Calculated properties

MgHgZnS3 (P3m1), neutral zinc monovacancy (VZn) (site 2 of 2), 48-atom cell, μ_i = μ_i(pure element)
functional: SevenNet-0 (machine-learned potential)
defect formation energy: 3.07 eV

TiAlNb2C4 (C2/m), (010) surface, 4.6 Å film
functional: HSE12s
remark: doubtful: it includes the strain energy of another functional's geometry
surface energy: 3.72 J/m²

ordered InP0.2As0.8 (I4/mmm), (001) surface plane, d_slab = 14.0 Å
functional: DFT (PBEsol)
density of states within about 0.2 eV of the Fermi level: 0.568 states/eV per atom

cesium hexachloroplumbate(IV) (P-3m1), (10-10) surface plane, d_slab = 6.3 Å
functional: r2SCAN meta-GGA
electron affinity: 4.67 eV

Zr2NiAl8 (P4/mmm), neutral antisite zirconium on the aluminum sublattice (ZrAl) (site 2 of 3), 44-atom supercell
functional: r2SCAN meta-GGA
density of states within about 0.4 eV of the Fermi level: 0.350 states/eV per atom

RuCo4Ni (Amm2), (010) surface plane, d_slab = 7.5 Å
functional: DFT (PBEsol)
mean distance to the nearest neighbour: 2.392 Å
distance between the film's outermost nuclei: 6.238 Å
shortest distance between two atoms: 2.358 Å

CrRu2Zn (P4/mmm), (110) surface plane, d_slab = 6.1 Å
functional: DFT (PBEsol)
calculated band gap: 0.00 eV

ZnIn2GeO6 (R3), neutral He interstitial, 40-atom cell, from the pure elements
functional: MACE-MPA-0 (machine-learned potential)
defect formation energy: 0.41 eV

AgAsO3 (R-3), copper dopant on a silver site (CuAg), sublattice concentration 1/8
functional: HSE06 hybrid DFT
remark: doubtful: it includes the strain energy of another functional's geometry
substitution energy: -0.19 eV

Zr5Ge3 (P63/mcm), chromium dopant on a germanium site (CrGe), with 16.7% chromium
functional: r2SCAN meta-GGA
density of states within about 0.4 eV of the Fermi level: 0.691 states/eV per atom

ordered CrS1.5Se0.5 (P3m1), neutral antisite selenium on the chromium sublattice (SeCr) (next to 3 S and 3 Se), 24-atom supercell
functional: PBEsol+DMFT
largest lasting moment of a d shell in the paramagnet: 1.439 μB
largest instantaneous moment of a d shell: 2.358 μB

ruthenium diboride, film with its surfaces parallel to the (110) planes, thickness ≈ 7 Å, P substituted for the outermost B
functional: DFT-LDA
calculated band gap: 0.00 eV

Rh2NiAl3 (P4/mmm), (101) surface plane, d_slab = 11.2 Å
functional: DFT (PBEsol)
density of states within about 0.2 eV of the Fermi level: 0.557 states/eV per atom

silver aluminum sulfide (R-3m), (11-20) surface plane, d_slab = 12.3 Å
functional: vdW-DF2
remark: doubtful: it includes the strain energy of another functional's geometry
surface energy: 0.44 J/m²

Fe2Co5RuGa8 (I4/mmm)
functional: r2SCAN meta-GGA
density: 9.034 g/cm³
mean distance to the nearest neighbour: 2.489 Å
lattice constant a: 4.032 Å
lattice constant c: 24.08 Å
mean distance from Co to its 8 nearest neighbours: 2.478 Å
mean distance from Ru to its 8 nearest neighbours: 2.522 Å

Pd2AgSb (Fm-3m), (110) surface plane, d_slab = 9.1 Å
functional: HSE06 hybrid DFT
work function: 4.60 eV